Simulation summary

Si: silicon with 3 B and 1 Ga added, and 3 Si removed, structure 4e1a96 / PBEsol / net change in energy since the start: -0.44 eV